With DFT-r2SCAN, we obtain for the (10-12) facet of CuNiCa2As2 (P-6m2, no. 187) (remark: on the NiAs side of (10−12), next to Ca and Ni) a r2SCAN dissociative adsorption energy of CH4 (adjacent fragments) of -0.11 eV. With DFT-r2SCAN, we obtain for Li8OS3 (I4/mmm) a mass density of 1.74 g/cm3, a formation energy with respect to competing phases of 81 meV/atom and a cohesive energy of 3.57 eV/atom. Calculations on RbCaAu2As2 (P63/mmc) with DFT-r2SCAN yield a mass density of 7.07 g/cm3, a formation energy with respect to competing phases of 20 meV/atom, a cohesive energy of 3.31 eV/atom and a density of states at the Fermi energy of 0.28 per eV per atom. With r2SCAN+U, we obtain for NiMg3O4 (Pmmn, no. 59) a cell volume per atom of 10.1 Å³ per atom. With DFT-r2SCAN, we obtain for Fe2SrGe2 (C2/m, no. 12) a mass density of 6.13 g/cm3, a formation energy with respect to competing phases of 91 meV/atom, a cohesive energy of 4.04 eV/atom and a density of states at the Fermi energy of 0.38 per eV per atom. Calculations on W3TaSc8NaC9F6 (Cm, no. 8) with DFT-r2SCAN yield an elastic shear modulus of 66 GPa and a Young modulus of 158 GPa. Calculations on Sn5In14Ni21Sb2 (P6/mmm, no. 191) with DFT-r2SCAN (remark: the magnetic order is undecided) yield a maximum local magnetic moment of 0.12 μB, a spontaneous magnetization of 0.02 T, a magnitude of the spin polarization at the Fermi level of 6 % and an energy of the lowest non-ferromagnetic order relative to the ferromagnetic state of 1 meV per magnetic atom. Calculations on Sn3Al5In7Zr5 (F222, no. 22) with DFT (LDA) yield a magnetic moment of 0.00 Bohr magnetons per atom. With DFT-r2SCAN, we obtain for Nb3Ga2B4 (Immm) a B0 of 209 GPa. Calculations on the (11-20) facet of Al2Ni3Si3 (R3m, no. 160) (NM calculation) with DFT-r2SCAN yield an E_vac − EF of 4.89 eV. With DFT-HSE06, we obtain for Ga4Na3KO8 (P-4, no. 81) a calculated energy gap including spin-orbit interaction of 4.54 eV, a mass density of 3.92 g/cm3 and a formation energy with respect to competing phases of 29 meV/atom. With r2SCAN+rVV10, we obtain for the (0001) facet of MoW3Se8 (P-6m2, no. 187) an E_vac − E_CBM (semilocal DFT) of 4.06 eV and a semi-local DFT ionization potential (IP) of 4.89 eV. With DFT-HSE06, we obtain for Th8BiBa22TlS56 (Cm, no. 8) a calculated band gap of 2.31 eV. Calculations on PtRhSb2 (P-6m2, no. 187) with DFT-r2SCAN yield a magnetic moment of 0.00 Bohr magnetons per atom. With DFT-r2SCAN, we obtain for roquesite (InCuS2) a mass density of 4.75 g/cm3, a formation energy with respect to competing phases of -42 meV/atom and a cohesive energy of 3.69 eV/atom. In experiments on it, the density is 4.74 g/cm³ (chalcopyrite, 298 K). Calculations on Cs2Li2Ba2MgF10 (I4/mmm) with r2SCAN+rVV10 yield a mean specific surface energy of the Wulff polyhedron of 0.40 J m-2, a surface area fraction of the dominant form on the equilibrium crystal shape of 56 %, a flatness of the crystal's equilibrium form of 2.68, an elongation of the Wulff polyhedron of 1, a degree of sphericity of the equilibrium crystal habit of 0.79 and an energy of formation for a particle 5 nanometres in size of -3.564 eV/atom. With DFT-r2SCAN, we obtain for the (100) surface of Sc12Ti12Ta8C31 (Pm-3m) a surface energy σ of 1.63 J m-2. With DFT-r2SCAN, we obtain for TiTaNbMo2Tc2 (Pnma) a B0 of 241 GPa. Calculations on ScBiO4 (P4/m, no. 83) with DFT-r2SCAN yield a magnetic moment of 0.00 Bohr magnetons per atom. With DFT-r2SCAN, we obtain for the (12-30) facet of Nb3S4 (P6_3/m, no. 176) a surface energy σ of 0.95 J m-2. Calculations on Vac(Zn) (q = 0) in ZnV2N (P6_3/mmc, no. 194) with DFT-r2SCAN yield a M_tot(with vacancy) − M_tot(pristine) of 0.00 μB. Calculations on the (100) surface of Na3Al2V3O12 (Ia-3d) with DFT-r2SCAN (remark: may be polar) yield a surface energy σ of 1.01 J m-2. With a fit to the RPA's screening (on r2SCAN's bands), we obtain for AlCu5S4 (I-4, no. 82) an inverse range of the dielectric screening of 1.23 Å⁻¹. Calculations on NiHfH3 (Cmcm, no. 63) with DFT-r2SCAN yield a B0 of 172 GPa.